compound & space group & system & method & result \\
\hline
HfTa$_{3}$Nb$_{2}$N$_{6}$ & No. 156 & neutral N interstitial, 48-atom supercell & r²SCAN & electronic DOS in a window of about ±0.4 eV centered on the Fermi energy 0.213 states/eV per atom \\
(1 0 0) Sc$_{4}$GeO$_{8}$ surface & No. 12 & 5.0 Å slab & r²SCAN & CBM depth below vacuum 3.05 eV \\
TaGaOCl4 & C2 & sheet, 1 layer & LDA & CBM depth below vacuum 5.33 eV \\
AgCuAu$_{2}$Sn$_{2}$ & No. 71 & - & PBEsol & average volume per atom 18.7 Å^3/atom \\